Al6CoCu2Ni3 (P4mm) / PBEsol+DMFT / maximum PM-phase persistent d-shell moment: 0.295 μ_B / maximum equal-time d-shell moment: 1.332 μ_B
fergusonite gadolinium tantalate (C2/c), Bi dopant on a Ta site, 1 in 4 / HSE06 (remark: doubtful: it includes the strain energy of another functional's geometry) / ΔE_sub: 8.4 eV
Fe3MnNi2(110) surface (P4mm), 4.0 Å film / r2SCAN / DOS near EF (about ±0.2 eV): 0.638 states/eV per atom / spin polarisation in the vicinity of the Fermi level: -47.81 % / maximum site-projected spin moment: 4.070 μ_B
V2Ga3 (P-1) / r2SCAN / DOS near EF (about ±0.4 eV): 0.433 states/eV per atom
ZrS (P4/nmm), Bi substituting for Zr, 1 in 16 / r2SCAN / a-axis lattice constant: 3.618 Å / cell length c: 5.688 Å / average distance from the dopant site to its 6 nearest neighbors: 2.918 Å / per-atom volume change ΔV/V0: 3.476 %
GaHf4In (P4/mcc), neutral vacant Hf site, 24-atom cell, from the pure elements / r2SCAN / defect formation energy: 3.0 eV
AsSn2Te(11-20) surface (R3m), 8.2 Å film / SCAN+rVV10 (remark: doubtful: it includes the strain energy of another functional's geometry) / specific surface energy: 0.5 J/m^2
AgF4Na (Fmmm), K dopant on a Na site, 1 in 4 / RS-DDH (remark: doubtful) / theoretical largest gap near EF: 5.090 eV
MgAlInSnO6 (R3) / HSE06 / effective mass of electrons: 0.29 m₀
Sb2S2Te (R3m) / rVV10 / formation enthalpy: -0.3 eV atom⁻¹
AsO8PTl6 (P3) / MACE-MPA-0 (machine-learned potential) / formation enthalpy: -1.4 eV atom⁻¹
AuNiSbSn (P3m1), Cd dopant on a Sn site, 1 in 9 / HSE06 (remark: doubtful) / ΔE_sub: 0.1 eV
Au2Ga2ScY(11-20) surface (P-3m1), 6.6 Å film / HSE06 / theoretical bandgap energy: 0.0 eV
CSbTi2(11-20) surface (R-3m), 9.6 Å film / PBEsol / DOS near EF (about ±0.2 eV): 0.735 states/eV per atom
hexagonal zinc selenide, W dopant on a Zn site, 1 in 18 / PBEsol (remark: doubtful: the moment doesn't fit the electron count, so bands are partly filled on this k-mesh) / theoretical largest gap near EF: 0.684 eV / theoretical energy of the lowest unoccupied state relative to the highest occupied state: 0.000 eV; vs measured: undoped ZnSe (wurtzite, P63mc): band gap 2.8 eV (0 K, direct)
GePdTi (P31m), Ru dopant on a Pd site, 1 in 9 / rev-vdW-DF2 (remark: doubtful: the average over energy may be far from the value at the Fermi level itself, and can even change the other way) / DOS near EF (about ±0.4 eV): 0.661 states/eV per atom